Calculated properties

| crystal | symmetry | case | functional | remark | result |
|---|---|---|---|---|---|
| Sc4NiMgO8 | F-43m | - | PET-OMat-S (machine-learned potential) | - | volume 12 Å³ per atom |
| InGa2SbBi2 | P3m1 | -0.75% biaxial strain in the (0001) plane | vdW-DF-cx | - | density of states within about 0.2 eV of the Fermi level 0.069 states/eV per atom; energy relative to the unstrained cell 0.856 meV/atom; mean in-plane stress, positive in tension -0.590 GPa |
| NbScSe2Te2 | P-6m2 | - | r²SCAN+D3(BJ) | - | energy of formation -0.9 eV per atom |
| Mg3Ge | P63/m | - | DFT-PBE | doubtful: it includes the strain energy of another functional's geometry | energy of formation -0.1 eV per atom |
| Cd2HgO3 | Cm | - | SevenNet-l3i5 (machine-learned potential) | - | volume 18 Å³ per atom |
| LuLaO3 | R-3c | - | PW91 | - | hole mass (harmonic mean over directions) 0.881 m_e |
| SnTi2Ba3O9 | Cmm2 | +2.4% [010] uniaxial strain | DFT-PBEsol | - | theoretical band gap 2.4 eV |
| Ge2Si | C2/m | +1% biaxial strain in the (010) plane | DFT-PBEsol | - | volume 22 Å³ per atom |
| Fe17Y2C3 | R-3m | - | DFT-PBE | - | density of states within about 0.4 eV of the Fermi level 0.833 states/eV per atom; spin polarisation near the Fermi level -13.03 %; largest spin moment on one atom 2.624 μB |
| Cd4SeTe3 | C2/m | - | DFT (r2SCAN) | - | density of states within about 0.2 eV of the Fermi level 0.339 states/eV per atom |
| SiSn | Imm2 | -1% [100] uniaxial strain | GFN1-xTB (tight binding) | - | energy relative to the unstrained cell 0.662 meV/atom; uniaxial stress, positive in tension -0.761 GPa |
| Hf3CN2 | P21/m | biaxial ε_∥ = +1%, (001) plane | BLYP | - | density of states within about 0.4 eV of the Fermi level 0.259 states/eV per atom |